| Crystal | Symmetry | Method | Result |
|---|---|---|---|
| EuThGe2O7 | C2 | r²SCAN | field gradient Vzz (Eu) 19.5 ×10²¹ V/m²; field gradient's asymmetry (Eu) 0.65; quadrupole coupling size (Eu) 426 MHz; highest NQR line (Eu) 119 MHz; field gradient Vzz (Th) 33.3 ×10²¹ V/m²; field gradient's asymmetry (Th) 0.67 |
| HfMn$_{3}$B$_{2}$ | P6/mmm | r²SCAN | field gradient Vzz (Hf) -5.82 ×10²¹ V/m²; field gradient's asymmetry (Hf) 0.00; quadrupole coupling size (Hf) 474 MHz; highest NQR line (Hf) 102 MHz; field gradient Vzz (Mn) -7.68 ×10²¹ V/m²; field gradient's asymmetry (Mn) 0.48 |
| NpHCl$_{5}$ | C2/c | r2SCAN+rVV10 | field gradient Vzz (H) 0.59 ×10²¹ V/m²; field gradient's asymmetry (H) 0.09; quadrupole coupling size (H) 0.041 MHz; highest NQR line (H) 0.032 MHz |
| Y2Ni4Ge3P | P4mm | r²SCAN | field gradient Vzz (P) 4.30 ×10²¹ V/m²; field gradient's asymmetry (P) 0.00 |
| D019 Mn$_{3}$Ge | - | r²SCAN | field gradient Vzz (Mn) -4.28 ×10²¹ V/m²; field gradient's asymmetry (Mn) 0.17; quadrupole coupling size (Mn) 34.1 MHz; highest NQR line (Mn) 10.2 MHz; field gradient Vzz (Ge) -1.04 ×10²¹ V/m²; field gradient's asymmetry (Ge) 0.99 |
| Mg$_{6}$Sn$_{3}$Bi | Cmc2$_{1}$ | r²SCAN | field gradient Vzz (Bi) -33.9 ×10²¹ V/m²; field gradient's asymmetry (Bi) 0.07; quadrupole coupling size (Bi) 346 MHz; highest NQR line (Bi) 57.7 MHz |
| Fe$_{2}$Co$_{4}$GaSi | R-3m | r²SCAN | field gradient Vzz (Si) -0.43 ×10²¹ V/m²; field gradient's asymmetry (Si) 0.00 |
| K$_{2}$CdP$_{2}$O$_{7}$ | C2/c | r²SCAN | field gradient Vzz (K) -1.34 ×10²¹ V/m²; field gradient's asymmetry (K) 0.72; quadrupole coupling size (K) 1.95 MHz; highest NQR line (K) 1.06 MHz; field gradient Vzz (Cd) 4.45 ×10²¹ V/m²; field gradient's asymmetry (Cd) 0.25 |
| NbPd2Ge3 | Pmc21 | r²SCAN | field gradient Vzz (Nb) 1.81 ×10²¹ V/m²; field gradient's asymmetry (Nb) 0.73; quadrupole coupling size (Nb) 14.0 MHz; highest NQR line (Nb) 2.22 MHz |
| SrCoNiAs$_{2}$ | I-4m2 | r²SCAN | field gradient Vzz (As) 4.84 ×10²¹ V/m²; field gradient's asymmetry (As) 0.12; quadrupole coupling size (As) 36.4 MHz; highest NQR line (As) 18.2 MHz |
| SrZrBi$_{2}$ | R-3m | r2SCAN+rVV10 | field gradient Vzz (Sr) -0.04 ×10²¹ V/m²; field gradient's asymmetry (Sr) 0.00; quadrupole coupling size (Sr) 0.330 MHz; highest NQR line (Sr) 0.055 MHz; field gradient Vzz (Zr) -2.68 ×10²¹ V/m²; field gradient's asymmetry (Zr) 0.00 |
| LiCm(CN2)2 | P21/m | r²SCAN | field gradient Vzz (Li) 0.151 ×10²¹ V/m²; field gradient's asymmetry (Li) 0.45; quadrupole coupling size (Li) 0.146 MHz; highest NQR line (Li) 0.075 MHz |
| Sc$_{4}$Ru$_{2}$RhSn | R-3m | r²SCAN | field gradient Vzz (Ru) -1.96 ×10²¹ V/m²; field gradient's asymmetry (Ru) 0.00; quadrupole coupling size (Ru) 21.8 MHz; highest NQR line (Ru) 6.55 MHz; field gradient Vzz (Rh) 2.52 ×10²¹ V/m²; field gradient's asymmetry (Rh) 0.00 |
| LaAgGaAl$_{2}$ | Imm2 | r²SCAN | field gradient Vzz (Ga) -0.73 ×10²¹ V/m²; field gradient's asymmetry (Ga) 0.26; quadrupole coupling size (Ga) 3.01 MHz; highest NQR line (Ga) 1.52 MHz |
| BaSnS2 | P21/c | r2SCAN+rVV10 | field gradient Vzz (Ba) 8.55 ×10²¹ V/m²; field gradient's asymmetry (Ba) 0.30; quadrupole coupling size (Ba) 48.8 MHz; highest NQR line (Ba) 24.7 MHz; field gradient Vzz (Sn) -18.6 ×10²¹ V/m²; field gradient's asymmetry (Sn) 0.32 |
| Rb2PdCl4 | P4/mmm | r2SCAN+rVV10 | field gradient Vzz (Rb) 1.61 ×10²¹ V/m²; field gradient's asymmetry (Rb) 0.60; quadrupole coupling size (Rb) 5.18 MHz; highest NQR line (Rb) 2.74 MHz; field gradient Vzz (Cl) 17.8 ×10²¹ V/m²; field gradient's asymmetry (Cl) 0.15 |